Computed values

crystal & symmetry & functional & phonon-limited resistivity at 300 K along the best direction [μΩ cm] & ratio of the highest to the lowest resistivity by direction & phonon-limited resistivity at 77 K by Ziman's formula [μΩ cm] & rise of the phonon-limited resistivity with temperature at 300 K [% per K] & Drude lifetime of the electrons at 300 K [fs] & plasma energy in PBEsol [eV] \\
\hline
V$_{8}$GaC$_{4}$ & No. 194 & PBEsol & 24.65 & 7.46 & 2.57 & 0.446 & 27.6 & 2.26 \\